Formula & Space group & System & Functional & Result \\
\hline
monoclinic InGaZnO₄ & P2/m, No. 10 & nearest-neighbor V_In–W_In pair, Ga and Zn ordered in rows, charge +1, spin 1/2, on the In site with 6 O at a mean 2.19 Å and the In site with 6 O at a mean 2.19 Å, about C1 symmetry, nucleus: In with 6 O at 2.12 to 2.25 Å, 2.22 Å from the atom with the most spin & DD-PBE0 on HSE06 geometries & quadrupole coupling eQVzz/h of ¹¹⁵In 161 MHz; net spin on the atom (in its Voronoi cell) -0.005 electrons \\
c-In₂O₃ & - & Cu_In center, charge -1, spin 1/2, on the In site with 6 O at a mean 2.19 Å, about C2 symmetry, nucleus: In with 6 O at 2.15 to 2.23 Å, 3.29 Å from the atom with the most spin, mean of 2 alike & hybrid DFT (HSE06) & quadrupole coupling eQVzz/h of ¹¹⁵In 96.6 MHz; field-gradient asymmetry η 0.88; net spin on the atom (in its Voronoi cell) -0.001 electrons; net s spin on the atom (in its PAW sphere) -0.001 electrons \\